According to PBEsol, grain-boundary diffusion of Ir along the (11-21)[1-100] symmetric tilt boundary of hcp Ru (remark: the same calculation in r2SCAN missed its lab check) has a migration barrier of the pair of substitutional Ir and a vacancy on Ru sites (along [1-100]) of 1.52 eV and a migration barrier of the pair of substitutional Ir and a vacancy on Ru sites (along [11-2-6]) of 1.53 eV.